ZrPtGe (space group Pnma) / r²SCAN / quadrupole coupling size (Ge): 25.3 MHz / highest NQR line (Ge): 4.21 MHz
CuAuSb3 (space group P-6c2) / r²SCAN / quadrupole coupling size (Sb): 148 MHz / highest NQR line (Sb): 44.4 MHz
Cr2Pd8Ge (space group Immm) / r²SCAN / quadrupole coupling size (Ge): 44.5 MHz / highest NQR line (Ge): 7.35 MHz
PdGa2Al (space group Cmcm) / r²SCAN / quadrupole coupling size (Ga): 6.42 MHz / highest NQR line (Ga): 3.35 MHz / field gradient Vzz (Al): 3.48 ×10²¹ V/m² / field gradient's asymmetry (Al): 0.99 / quadrupole coupling size (Al): 12.4 MHz / highest NQR line (Al): 3.27 MHz
La2MnPd3As4 (space group P-4m2) / r²SCAN / quadrupole coupling size (Mn): 2.37 MHz / highest NQR line (Mn): 0.712 MHz
Na2Cr2TiTe6 (space group C2/m) / r²SCAN+rVV10 / quadrupole coupling size (Cr): 1.55 MHz / highest NQR line (Cr): 0.854 MHz / field gradient Vzz (Ti): 0.58 ×10²¹ V/m² / field gradient's asymmetry (Ti): 0.94 / quadrupole coupling size (Ti): 3.44 MHz / highest NQR line (Ti): 0.667 MHz
C17H15BrO3S (space group P-1) / r²SCAN+rVV10 / quadrupole coupling size (Br): 543 MHz / highest NQR line (Br): 272 MHz
Co2GaGe (space group P4/mmm) / r²SCAN / quadrupole coupling size (Ga): 5.69 MHz / highest NQR line (Ga): 2.85 MHz / field gradient Vzz (Ge): -1.44 ×10²¹ V/m² / field gradient's asymmetry (Ge): 0.00 / quadrupole coupling size (Ge): 6.82 MHz / highest NQR line (Ge): 1.14 MHz